DFT results

vanadium mononitride (VN) in P-6m2, Cd in solid solution, rich limits from the elemental reference phases or the onset of spontaneous vacancy formation, neglecting secondary compound phases
functional: optB86b-vdW on r²SCAN geometries
remark: not checked against measurements; a structure wasn't relaxed in its final electronic state
equilibrium activation energy of diffusion as an interstitial, from its most stable site (V-rich): 10.22 eV
equilibrium activation energy of diffusion as an interstitial, from its most stable site (N-rich): 12.95 eV